Computed values

| compound | system | method | remark | result |
|---|---|---|---|---|
| aminated m-HfO$_{2}$(001) slab carrying bridge-bonded NH$_{2}$ (3.8 nm⁻²) and bridge-bonded OH (3.8 nm⁻²) | reaction O-H* + MoO2Cl2 → O-MoO2Cl* + HCl at a full inhibitor layer of aniline (bound by aniline + NH2* → C6H6N* + NH3; 3.8 per nm²), less one molecule per cell,, 1.06 nm² surface unit cell, gas-phase pressure of 10 Pa | transition-state theory on HSE06-D3(BJ)//r2SCAN+rVV10 | not checked against measurements; from a constrained structure, not a true saddle; the slab has a lower form; the true top may be higher; with estimated vibrations | log10 of net reaction events per site per second at 250 °C, disregarding competing reactions -1.7; log10 of net reaction events per site per second at 400 °C, disregarding competing reactions -0.4; log10 of net reaction events per site per second at 550 °C, disregarding competing reactions -0.4 |
| clean (110) facet of W | reaction HfCp(NMe2)3 → Hf(C5H5)(NMe2)2* + NMe2* (HfCp(NMe2)3 = (cyclopentadienyl)tris(dimethylamido)hafnium) at a full inhibitor layer of 1-octanethiol (bound by OctSH → C8H17S* + ½ H2; 6.1 per nm²), 1.48 nm² periodic slab model | optB88-vdW//r2SCAN+rVV10 | not checked against measurements; a structure isn't fully relaxed; a surface atom is drawn up, over an unknown barrier; from a constrained structure, not a true saddle | transition-state energy referenced to the reactants at infinite separation 10.39 eV; energy barrier with respect to the adsorbed state 11.09 eV; transition-state energy difference between the inhibited and uninhibited surfaces (inhibited − uninhibited, each at its best site) 12.62 eV |
| amorphous SiO$_{2}$ with 4.1 OH/nm² | H2 adsorbed on a full inhibitor layer of butanoic acid (bound by nPrCOOH + OH* → C4H7O2* + H2O; 3.4 per nm²), 1.45 nm² surface unit cell, gas-phase pressure of 10 Pa | transition-state theory on HSE06-D3(BJ)//r2SCAN+rVV10 | r2SCAN+rVV10 missed its lab check on layers' densities and losses; one patch of a glass that a learned potential made; the slab has a lower form | log10(equilibrium coverage) of the molecularly adsorbed species at 250 °C, as a fraction of sites and with reactions neglected -7.2 |
| TiN(111) terminated by a full O overlayer where the next N plane would sit, with one H per three O | reaction O-H* + Ru(C6H6)(chd) → O-Ru(C6H6)(chd·H)* (Ru(C6H6)(chd) = (benzene)(1,3-cyclohexadiene)ruthenium), 0.93 nm² surface unit cell, gas-phase pressure of 10 Pa | transition-state theory on rev-vdW-DF2//r2SCAN+rVV10 | this method missed its lab check on sticking probabilities; a lower path may exist; the saddle may be that of another motion | Arrhenius activation energy referenced to the adsorbed state at 250 °C 1.51 eV; decadic logarithm of the rate coefficient in s⁻¹ for reaction out of the adsorbed state at 250 °C -1.2; log10 of the rate constant of the reverse reaction in s⁻¹ at 250 °C 4.9; log10(r$_{fwd}$ / s⁻¹) per site at 250 °C, reverse reaction neglected -7.9 |
| clean (10$\bar{1}$0) facet of Ru | bis(ethylcyclopentadienyl)ruthenium adsorbed on a full inhibitor layer of aniline (bound by aniline → C6H6N* + ½ H2; 3.3 per nm²), 0.92 nm² periodic slab model | transition-state theory on optB88-vdW//r2SCAN+rVV10 | not checked against measurements; crowded by its periodic images; its electronic state is in doubt; r2SCAN+rVV10's magnetism here may be an artefact; with estimated vibrations | E$_{a}$(molecular desorption, 250 °C) in the Arrhenius rate law 1.16 eV; log10 of the rate constant for non-dissociative desorption in s⁻¹ at 150 °C 4.4; log10 of the rate constant for non-dissociative desorption in s⁻¹ at 250 °C 7.1; log10 of the rate constant for non-dissociative desorption in s⁻¹ at 350 °C 8.8 |
| Si0.5Ge0.5(100)-(2×1), with one H on each dimer atom | reaction Si-H* + MoCl5 → Si-MoCl4* + HCl, 1.22 nm² cell | rev-vdW-DF2//r2SCAN+rVV10 | r2SCAN+rVV10 missed its lab check on barriers; one random arrangement of the alloy | energy barrier with respect to the adsorbed state 0.72 eV; transition-state energy referenced to the reactants at infinite separation -0.07 eV |
| bare NiAl(110) | reaction Hf(NMe2)4 → Hf(NMe2)3* + NMe2* (Hf(NMe2)4 = tetrakis(dimethylamido)hafnium) at a full inhibitor layer of butanethiol (bound by BuSH → C4H9S* + ½ H2; 6.5 per nm²), less one molecule per cell,, 0.92 nm² cell | r2SCAN+rVV10 | not checked against measurements; a product has no bond to the surface, and might desorb; a surface atom is drawn up, over an unknown barrier; includes a rearrangement of the surface; the inhibitors move aside, over an unknown barrier; the reference layer relaxed to a lower form | energy change of reaction from isolated reactants to adsorbed products 1.50 eV |
| bare Mo(110) | reaction MoO2Cl2 → MoO2Cl* + Cl* at a full inhibitor layer of 1,3-diisopropylimidazol-2-ylidene (bound by IiPr → C9H15N2* + ½ H2; 2.0 per nm²), less one molecule per cell,, 1.54 nm² cell, gas at 10 Pa | transition-state theory on optB88-vdW//r2SCAN+rVV10 | not checked against measurements; an upper limit; with estimated vibrations | log10 of net reaction events per site per second at 250 °C, disregarding competing reactions 4.2; log10 of net reaction events per site per second at 400 °C, disregarding competing reactions 4.2; log10 of net reaction events per site per second at 550 °C, disregarding competing reactions 4.1 |
| bare Cu(111) | reaction HfCl4 → HfCl3* + Cl* at a full inhibitor layer of phenol (bound by phenol → C6H5O* + ½ H2; 4.7 per nm²), less one molecule per cell,, 1.48 nm² cell | optB88-vdW//r2SCAN+rVV10 | not checked against measurements; from a constrained structure, not a true saddle; the inhibitors move aside, over an unknown barrier | transition-state energy referenced to the reactants at infinite separation 0.02 eV; energy barrier with respect to the adsorbed state 0.67 eV; transition-state energy difference between the inhibited and uninhibited surfaces (inhibited − uninhibited, each at its best site) 0.72 eV |
| distorted bare cubic TaN(100) surface | full inhibitor layer of acetic acid (bound by AcOH → C2H3O2* + ½ H2), inhibitor coverage 5.2 nm⁻² (molecules), 1.54 nm² cell | r2SCAN+rVV10 | its electronic state is in doubt; r2SCAN+rVV10's magnetism here may be an artefact | Φ 2.17 eV |
| amorphous Al$_{2}$O$_{3}$ with 7.2 OH/nm² | reaction O-[C3H9Si]* + MoO2(acac)2 → O-MoO(acac)2(O[C3H9Si])* (MoO2(acac)2 = bis(acetylacetonato)dioxomolybdenum) at a full inhibitor layer of (dimethylamino)trimethylsilane (bound by SiMe3(NMe2) + H* → SiC3H9* + C2H7N; 2.7 per nm²), less one molecule per cell,, 1.11 nm² periodic slab model | ωB97M-V//r2SCAN+rVV10 | not checked against measurements; an unconfirmed saddle; one patch of a glass that a learned potential made; the slab has a lower form | transition-state energy referenced to the reactants at infinite separation 0.94 eV |
| bare Rh(111) | reaction Ru(EtCp)2 → C14H17Ru* + H* (by C-H scission; Ru(EtCp)2 = bis(ethylcyclopentadienyl)ruthenium) at a full inhibitor layer of butanethiol (bound by BuSH → C4H9S* + ½ H2; 7.0 per nm²), less one molecule per cell,, 0.99 nm² cell | optB88-vdW//r2SCAN+rVV10 | not checked against measurements; a higher saddle may lie on the way; its electronic state is in doubt; r2SCAN+rVV10's magnetism here may be an artefact; the reference layer relaxed to a lower form | transition-state energy referenced to the reactants at infinite separation 3.10 eV; energy barrier with respect to the adsorbed state 4.03 eV; transition-state energy difference between the inhibited and uninhibited surfaces (inhibited − uninhibited, each at its best site) 4.47 eV |
| native cobalt oxide, modelled as wurtzite CoO(0001) with 5.7 bridging OH/nm² | dicarbonyl(cyclopentadienyl)(ethyl)ruthenium adsorbed, 1.40 nm² surface unit cell, gas-phase pressure of 10 Pa | transition-state theory on rev-vdW-DF2//r2SCAN+rVV10 | not checked against measurements; this method nearly closes the oxide's gap | log10(equilibrium coverage) of the molecularly adsorbed species at 250 °C, as a fraction of sites and with reactions neglected -9.4 |
| hydroxylated monoclinic ZrO2(-111), with 4.5 bridging OH per nm², carrying the product of Mo(C6H6)2 → Mo(C6H6)* + C6H6 | reaction Mo(C6H6)* + H2 → MoH(C6H6·H)*, 1.33 nm² cell | optB88-vdW//r2SCAN+rVV10 | not checked against measurements; the precursor's own reaction is doubtful | energy change of reaction from isolated reactants to adsorbed products -0.31 eV |
| clean (111) facet of Pt | reaction C6H17N2Si* + H2O → SiMe2(NMe2)2 + OH* at a full inhibitor layer of bis(dimethylamino)dimethylsilane (bound by SiMe2(NMe2)2 → SiC6H17N2* + ½ H2; 1.2 per nm²), 1.67 nm² periodic slab model | r2SCAN+rVV10 | - | Bader charge on the reacting C atom in the transition state -1.03 e; Bader charge on the reacting O atom in the transition state -1.05 e; Bader charge on the reacting H atom in the transition state 0.36 e |
| bare Co(0001) | reaction Mo(PhEt)2 → C16H19Mo* + H* (by C-H scission; Mo(PhEt)2 = bis(ethylbenzene)molybdenum), 1.47 nm² cell, gas at 10 Pa | transition-state theory on optB88-vdW//r2SCAN+rVV10 | r2SCAN+rVV10 missed its lab check on sticking probabilities; a higher saddle may lie on the way; a lower path may exist; a structure isn't fully relaxed; the adsorbed molecule has a nearly broken bond; with estimated vibrations | log10 of net reaction events per site per second at 150 °C, disregarding competing reactions 4.2; log10 of net reaction events per site per second at 250 °C, disregarding competing reactions 4.1; log10 of net reaction events per site per second at 350 °C, disregarding competing reactions 4.1; log10 of net reaction events per site per second at 450 °C, disregarding competing reactions 4.0 |
| OH-terminated a-WO$_{3}$ (4.1 OH/nm²) as a model for tungsten native oxide | bis(ethylcyclopentadienyl)ruthenium adsorbed on a full inhibitor layer of 3-hexyne (bound by hexyne + H* → C6H11*; 2.7 per nm²), less one molecule per cell,, 1.46 nm² periodic slab model | HSE06-D3(BJ)//r2SCAN+rVV10 | not checked against measurements; one patch of a glass that a learned potential made | adsorption energy for molecular (undissociated) adsorption, negative if favourable -1.03 eV |
| amorphous MoO3 with 4.1 OH per nm² (a model of molybdenum's native oxide), carrying the product of O-H* + MoO2Br2 → O-MoO2Br* + HBr | reaction MoO2Br* + H2 → MoHO2* + HBr, 1.46 nm² cell | r2SCAN+rVV10 | one patch of a glass that a learned potential made; the precursor's own reaction is doubtful | newly formed Mo-H bond length in the product 1.71 Å |
| Si(100)-2×1 fully covered by H–Si–Si–OH dimers with the same orientation along the row | reaction O-H* + MoOCl4 → O-MoOCl3* + HCl, 1.18 nm² periodic slab model | rev-vdW-DF2//r2SCAN+rVV10 | not checked against measurements; other bonds change too | energy change of reaction from isolated reactants to adsorbed products -1.89 eV; ΔE$_{r}$ for non-interacting reactants going to non-interacting products -1.61 eV; desorption energy E$_{des}$ of the gas-phase product 0.28 eV |
| β-Si3N4(0001) with 6.0 OH and 6.0 NH per nm², carrying the product of O-H* + Ru(cymene)(chd) → O-Ru(cymene)(chd·H)* | reaction Ru(cymene)(chd·H)* + H2 → Ru(chd·H)(H2)* + cymene, 1.50 nm² periodic slab model | ωB97M-V//r2SCAN+rVV10 | not checked against measurements; the slab has a lower form | ΔE$_{r}$ for non-interacting reactants going to non-interacting products 1.28 eV |
| bare WC(0001) with an outermost W layer | reaction MoO2Cl2 → MoOCl* + O* + Cl* (in which further bonds part too), 0.88 nm² periodic slab model | rev-vdW-DF2//r2SCAN+rVV10 | r2SCAN+rVV10 missed its lab check on barriers; a lower path may exist; a structure isn't fully relaxed; other bonds change too | transition-state energy referenced to the reactants at infinite separation -3.09 eV |